| Formula | Symmetry | System | Theory | Remark | Result |
|---|---|---|---|---|---|
| V2O5 | Fdd2 | electrons | HSE06 + SOC | - | Seebeck coefficient (1e+18 cm⁻³ doping, 600 K) -756 μV/K; Seebeck coefficient (1e+19 cm⁻³ doping, 600 K) -557 μV/K; Seebeck coefficient (1e+20 cm⁻³ doping, 600 K) -359 μV/K; Seebeck coefficient (1e+21 cm⁻³ doping, 600 K) -164 μV/K |
| orthorhombic Cs2 Se3 Zr1 | Cmcm, No. 63 | electrons | HSE06 + SOC | - | Seebeck coefficient (1e+18 cm⁻³ doping, 600 K) -641 μV/K; Seebeck coefficient (1e+19 cm⁻³ doping, 600 K) -443 μV/K; Seebeck coefficient (1e+20 cm⁻³ doping, 600 K) -247 μV/K; Seebeck coefficient (1e+21 cm⁻³ doping, 600 K) -46 μV/K |
| Ga4SnO7 | Pmn21 | electrons | HSE06 + SOC | - | Seebeck coefficient (1e+18 cm⁻³ doping, 600 K) -548 μV/K; Seebeck coefficient (1e+19 cm⁻³ doping, 600 K) -352 μV/K; Seebeck coefficient (1e+20 cm⁻³ doping, 600 K) -167 μV/K; Seebeck coefficient (1e+21 cm⁻³ doping, 600 K) -52 μV/K |
| monoclinic K1 Na1 O3 Ti1 | C2/c, No. 15 | electrons | HSE06 + SOC | The electrons are so heavy that they may hop rather than move in bands, which the calculation assumes | Seebeck coefficient (1e+18 cm⁻³ doping, 600 K) -788 μV/K; Seebeck coefficient (1e+19 cm⁻³ doping, 600 K) -590 μV/K; Seebeck coefficient (1e+20 cm⁻³ doping, 600 K) -392 μV/K; Seebeck coefficient (1e+21 cm⁻³ doping, 600 K) -199 μV/K |
| SrYAgSeS2 | Cmcm | electrons | r2SCAN + SOC | - | Seebeck coefficient (1e+18 cm⁻³ doping, 600 K) -586 μV/K; Seebeck coefficient (1e+19 cm⁻³ doping, 600 K) -389 μV/K; Seebeck coefficient (1e+20 cm⁻³ doping, 600 K) -201 μV/K; Seebeck coefficient (1e+21 cm⁻³ doping, 600 K) -67 μV/K |
| tetragonal calcium tungstate | - | holes | HSE06 + SOC | - | Seebeck coefficient (1e+18 cm⁻³ doping, 600 K) 808 μV/K; Seebeck coefficient (1e+19 cm⁻³ doping, 600 K) 610 μV/K; Seebeck coefficient (1e+20 cm⁻³ doping, 600 K) 413 μV/K; Seebeck coefficient (1e+21 cm⁻³ doping, 600 K) 222 μV/K |
| In2ZrBr6 | P4/mnc | electrons | r2SCAN + SOC | - | Seebeck coefficient (1e+18 cm⁻³ doping, 600 K) -697 μV/K; Seebeck coefficient (1e+19 cm⁻³ doping, 600 K) -499 μV/K; Seebeck coefficient (1e+20 cm⁻³ doping, 600 K) -304 μV/K; Seebeck coefficient (1e+21 cm⁻³ doping, 600 K) -126 μV/K |
| MgS | R3m | holes | r2SCAN + SOC | - | Seebeck coefficient (1e+18 cm⁻³ doping, 600 K) 716 μV/K; Seebeck coefficient (1e+19 cm⁻³ doping, 600 K) 519 μV/K; Seebeck coefficient (1e+20 cm⁻³ doping, 600 K) 327 μV/K; Seebeck coefficient (1e+21 cm⁻³ doping, 600 K) 174 μV/K |
| Y2GeO5 | Pnma | electrons | r2SCAN + SOC | - | Seebeck coefficient (1e+18 cm⁻³ doping, 600 K) -491 μV/K; Seebeck coefficient (1e+19 cm⁻³ doping, 600 K) -296 μV/K; Seebeck coefficient (1e+20 cm⁻³ doping, 600 K) -124 μV/K |
| monoclinic lanthanum pentaphosphide | P2$_1$/m, No. 11 | electrons | r2SCAN + SOC | The undoped crystal's own electrons and holes change the coefficient by 10 μV/K or more up to 10¹⁸ per cm³ at 300 K, up to 10¹⁹ at 600 K and up to 10²⁰ at 900 K, and the second set's often at heavier doping and lower temperature too. Those values hang on the gap, and on giving electrons and holes the same relaxation time. r2SCAN usually makes a gap too narrow. HSE06 gives these bands a gap of 0.61 eV | Seebeck coefficient (1e+18 cm⁻³ doping, 600 K) -81 μV/K; Seebeck coefficient (1e+19 cm⁻³ doping, 600 K) -282 μV/K; Seebeck coefficient (1e+20 cm⁻³ doping, 600 K) -224 μV/K; Seebeck coefficient (1e+21 cm⁻³ doping, 600 K) -62 μV/K |
| orthorhombic Al1 B1 Ca1 O4 | Ccc2, No. 37 | holes | r2SCAN + SOC | The holes are so heavy that they may hop rather than move in bands, which the calculation assumes | Seebeck coefficient (1e+18 cm⁻³ doping, 600 K) 822 μV/K; Seebeck coefficient (1e+19 cm⁻³ doping, 600 K) 623 μV/K; Seebeck coefficient (1e+20 cm⁻³ doping, 600 K) 425 μV/K; Seebeck coefficient (1e+21 cm⁻³ doping, 600 K) 232 μV/K |
| monoclinic B2 O9 S2 | C2, No. 5 | holes | HSE06 + SOC | - | Seebeck coefficient (1e+18 cm⁻³ doping, 600 K) 795 μV/K; Seebeck coefficient (1e+19 cm⁻³ doping, 600 K) 597 μV/K; Seebeck coefficient (1e+20 cm⁻³ doping, 600 K) 399 μV/K; Seebeck coefficient (1e+21 cm⁻³ doping, 600 K) 208 μV/K |
| monoclinic Ba1 O12 Sr3 Zr4 | Pm, No. 6 | holes | HSE06 + SOC | - | Seebeck coefficient (1e+18 cm⁻³ doping, 600 K) 835 μV/K; Seebeck coefficient (1e+19 cm⁻³ doping, 600 K) 636 μV/K; Seebeck coefficient (1e+20 cm⁻³ doping, 600 K) 438 μV/K; Seebeck coefficient (1e+21 cm⁻³ doping, 600 K) 243 μV/K |
| KBN2H6 | P21 | electrons | HSE06 + SOC | - | Seebeck coefficient (1e+18 cm⁻³ doping, 600 K) -681 μV/K; Seebeck coefficient (1e+19 cm⁻³ doping, 600 K) -483 μV/K; Seebeck coefficient (1e+20 cm⁻³ doping, 600 K) -288 μV/K; Seebeck coefficient (1e+21 cm⁻³ doping, 600 K) -114 μV/K |
| monoclinic calcium phosphide | C2/m, No. 12 | electrons | r2SCAN + SOC | - | Seebeck coefficient (1e+18 cm⁻³ doping, 600 K) -743 μV/K; Seebeck coefficient (1e+19 cm⁻³ doping, 600 K) -545 μV/K; Seebeck coefficient (1e+20 cm⁻³ doping, 600 K) -347 μV/K; Seebeck coefficient (1e+21 cm⁻³ doping, 600 K) -155 μV/K |
| monoclinic N3 Sc1 W1 | P2$_1$/m, No. 11 | electrons | HSE06 + SOC | - | Seebeck coefficient (1e+18 cm⁻³ doping, 600 K) -565 μV/K; Seebeck coefficient (1e+19 cm⁻³ doping, 600 K) -368 μV/K; Seebeck coefficient (1e+20 cm⁻³ doping, 600 K) -189 μV/K; Seebeck coefficient (1e+21 cm⁻³ doping, 600 K) -96 μV/K |
| triclinic C$_9$H$_6$O$_7$Sr | P$\bar{1}$, No. 2 | holes | HSE06 + SOC | - | Seebeck coefficient (1e+18 cm⁻³ doping, 600 K) 747 μV/K; Seebeck coefficient (1e+19 cm⁻³ doping, 600 K) 549 μV/K; Seebeck coefficient (1e+20 cm⁻³ doping, 600 K) 350 μV/K; Seebeck coefficient (1e+21 cm⁻³ doping, 600 K) 151 μV/K |
| rhombohedral lanthanum oxyfluoride | - | electrons | HSE06 + SOC | - | Seebeck coefficient (1e+18 cm⁻³ doping, 600 K) -713 μV/K; Seebeck coefficient (1e+19 cm⁻³ doping, 600 K) -514 μV/K; Seebeck coefficient (1e+20 cm⁻³ doping, 600 K) -316 μV/K; Seebeck coefficient (1e+21 cm⁻³ doping, 600 K) -121 μV/K |
| monoclinic Ba1 O8 Pd1 S2 | C2/m, No. 12 | electrons | HSE06 + SOC | - | Seebeck coefficient (1e+18 cm⁻³ doping, 600 K) -763 μV/K; Seebeck coefficient (1e+19 cm⁻³ doping, 600 K) -564 μV/K; Seebeck coefficient (1e+20 cm⁻³ doping, 600 K) -365 μV/K; Seebeck coefficient (1e+21 cm⁻³ doping, 600 K) -158 μV/K |
| rhombohedral silver trifluoromethanesulfonate | R$\bar{3}$, No. 148 | holes | HSE06 + SOC | - | Seebeck coefficient (1e+18 cm⁻³ doping, 600 K) 737 μV/K; Seebeck coefficient (1e+19 cm⁻³ doping, 600 K) 539 μV/K; Seebeck coefficient (1e+20 cm⁻³ doping, 600 K) 341 μV/K; Seebeck coefficient (1e+21 cm⁻³ doping, 600 K) 142 μV/K |
| tetragonal Mg1 Ru1 Sn4 | I4/mcm, No. 140 | holes | r2SCAN + SOC | The undoped crystal's own electrons and holes change the coefficient by 10 μV/K or more up to 10²¹ per cm³ at 300 K, up to 10²¹ at 600 K and up to 10²¹ at 900 K, and the second set's often at heavier doping and lower temperature too. Those values, of which some even have their sign reversed, hang on the overlap, and on giving electrons and holes the same relaxation time. HSE06 gives these bands no gap | Seebeck coefficient (1e+18 cm⁻³ doping, 600 K) -2 μV/K; Seebeck coefficient (1e+19 cm⁻³ doping, 600 K) -1 μV/K; Seebeck coefficient (1e+20 cm⁻³ doping, 600 K) 1 μV/K; Seebeck coefficient (1e+21 cm⁻³ doping, 600 K) 15 μV/K |
| monoclinic Ba$_2$BiSbO$_6$ | - | holes | r2SCAN + SOC | - | Seebeck coefficient (1e+18 cm⁻³ doping, 600 K) 691 μV/K; Seebeck coefficient (1e+19 cm⁻³ doping, 600 K) 493 μV/K; Seebeck coefficient (1e+20 cm⁻³ doping, 600 K) 297 μV/K; Seebeck coefficient (1e+21 cm⁻³ doping, 600 K) 115 μV/K |
| zinc-blende BeSe | F-43m | holes | r2SCAN + SOC | - | Seebeck coefficient (1e+18 cm⁻³ doping, 600 K) 594 μV/K; Seebeck coefficient (1e+19 cm⁻³ doping, 600 K) 397 μV/K; Seebeck coefficient (1e+20 cm⁻³ doping, 600 K) 212 μV/K; Seebeck coefficient (1e+21 cm⁻³ doping, 600 K) 84 μV/K |
| monoclinic PZO | P2$_1$/c, No. 14 | electrons | r2SCAN + SOC | - | Seebeck coefficient (1e+18 cm⁻³ doping, 600 K) -711 μV/K; Seebeck coefficient (1e+19 cm⁻³ doping, 600 K) -513 μV/K; Seebeck coefficient (1e+20 cm⁻³ doping, 600 K) -316 μV/K; Seebeck coefficient (1e+21 cm⁻³ doping, 600 K) -131 μV/K |
| norsethite barium magnesium carbonate | R$\bar{3}$m, No. 166 | electrons | HSE06 + SOC | - | Seebeck coefficient (1e+18 cm⁻³ doping, 600 K) -606 μV/K; Seebeck coefficient (1e+19 cm⁻³ doping, 600 K) -410 μV/K; Seebeck coefficient (1e+20 cm⁻³ doping, 600 K) -224 μV/K; Seebeck coefficient (1e+21 cm⁻³ doping, 600 K) -82 μV/K |
| monoclinic Ga2 Se1 Te2 | Cc, No. 9 | electrons | r2SCAN + SOC | - | Seebeck coefficient (1e+18 cm⁻³ doping, 600 K) -581 μV/K; Seebeck coefficient (1e+19 cm⁻³ doping, 600 K) -389 μV/K; Seebeck coefficient (1e+20 cm⁻³ doping, 600 K) -234 μV/K; Seebeck coefficient (1e+21 cm⁻³ doping, 600 K) -115 μV/K |
| AgScS2 | P-3m1 | electrons | HSE06 + SOC | - | Seebeck coefficient (1e+18 cm⁻³ doping, 600 K) -635 μV/K; Seebeck coefficient (1e+19 cm⁻³ doping, 600 K) -438 μV/K; Seebeck coefficient (1e+20 cm⁻³ doping, 600 K) -247 μV/K; Seebeck coefficient (1e+21 cm⁻³ doping, 600 K) -99 μV/K |
| orthorhombic H9 In1 N2 O8 P2 | Fdd2, No. 43 | electrons | r2SCAN + SOC | - | Seebeck coefficient (1e+18 cm⁻³ doping, 600 K) -484 μV/K; Seebeck coefficient (1e+19 cm⁻³ doping, 600 K) -289 μV/K; Seebeck coefficient (1e+20 cm⁻³ doping, 600 K) -117 μV/K |
| LiReO2F4 | P-421m | electrons | r2SCAN + SOC | The electrons are so heavy that they may hop rather than move in bands, which the calculation assumes | Seebeck coefficient (1e+18 cm⁻³ doping, 600 K) -863 μV/K; Seebeck coefficient (1e+19 cm⁻³ doping, 600 K) -664 μV/K; Seebeck coefficient (1e+20 cm⁻³ doping, 600 K) -466 μV/K; Seebeck coefficient (1e+21 cm⁻³ doping, 600 K) -265 μV/K |
| monoclinic strontium fluoroberyllate | P2$_1$/c, No. 14 | electrons | HSE06 + SOC | - | Seebeck coefficient (1e+18 cm⁻³ doping, 600 K) -504 μV/K; Seebeck coefficient (1e+19 cm⁻³ doping, 600 K) -308 μV/K; Seebeck coefficient (1e+20 cm⁻³ doping, 600 K) -131 μV/K |
| Ag2InAlTe4 | I-4 | holes | HSE06 + SOC | - | Seebeck coefficient (1e+18 cm⁻³ doping, 600 K) 566 μV/K; Seebeck coefficient (1e+19 cm⁻³ doping, 600 K) 370 μV/K; Seebeck coefficient (1e+20 cm⁻³ doping, 600 K) 190 μV/K; Seebeck coefficient (1e+21 cm⁻³ doping, 600 K) 67 μV/K |
| monoclinic RbVO$_2$(SeO$_4$)·3H$_2$O | P2$_1$, No. 4 | holes | HSE06 + SOC | The holes are so heavy that they may hop rather than move in bands, which the calculation assumes | Seebeck coefficient (1e+18 cm⁻³ doping, 600 K) 780 μV/K; Seebeck coefficient (1e+19 cm⁻³ doping, 600 K) 581 μV/K; Seebeck coefficient (1e+20 cm⁻³ doping, 600 K) 382 μV/K; Seebeck coefficient (1e+21 cm⁻³ doping, 600 K) 177 μV/K |